- rhombohedral Al4PSb3 (space group R3m): HSE06 hybrid DFT computed widest gap near the Fermi level 0.954 eV, computed gap between filled and empty levels 0.954 eV
- orthorhombic Zn6S5Se (space group C222), neutral zinc self-interstitial, 24-site supercell: r2SCAN+D4+SOC computed widest gap near the Fermi level 1.456 eV, computed gap between filled and empty levels 1.456 eV